Q: What does r²SCAN+rVV10 give for the reaction Zr-O + NH3 → Zr-NH2 + H-O of one molecule with one Zr-O bond in Zr2Al2O7 in non-crystalline form (at one 2.03 Å bond picked for a low transition state and for a low product, with the attacked Zr bonded to 7 O, and the leaving O to 1 Al and 2 Zr at angles of 104° and 129° to the bond, at the transition state) (remark: a learned potential made the glass; other bonds change too; the attacked bond doesn't fully break)?
A: The Bader charge of the attacked Zr is 2.66 e, the Bader charge of the leaving O is -1.47 e, the Bader charge of the molecule's N is -1.52 e and the Bader charge of the transferred H is 0.63 e.